Calculated properties

## SiH2Cl2 adsorbed on the Cu(100)-c(2×2)-Cl adlayer surface (θ_Cl = 0.5 ML, 4-fold hollow sites), undissociated, 0.99 molecules/nm²
r2SCAN+rVV10 results
shortest nonbonded distance from adsorbate Si to surface Cl: 3.64 Å
largest change in Si-Cl bond length on adsorption: 0.002 Å
largest change in Si-H bond length on adsorption: -0.001 Å